Computed values

Q: What does DD-PBE0 on HSE06 geometries give for the V_Al-Ga_Al associate in w-aluminum nitride (charge -1, spin 1, about C1 symmetry, nucleus: Al with 4 N at 1.87 to 1.89 Å, 1.87 Å from the atom with the most spin) (remark: the isotropic part lacks core polarization)?
A: The isotropic hyperfine parameter a for ²⁷Al is -13.9 MHz and the ²⁷Al dipolar hyperfine coupling b (A∥ = a_iso + 2b) is 0.58 MHz.

Task: estimate the PBEsol on HSE06 geometries result for Ca on Al's site next to Cl on O's site in alpha-Al2O3 in R-3c (charge +1, spin 1/2, about C1 symmetry, nucleus: Al with 6 O at 1.78 to 2.22 Å, 2.22 Å from the atom with the most spin) (remark: the isotropic part lacks core polarization).
Answer: isotropic hyperfine parameter a for ²⁷Al -13.9 MHz and ²⁷Al dipolar hyperfine coupling b (A∥ = a_iso + 2b) 0.00 MHz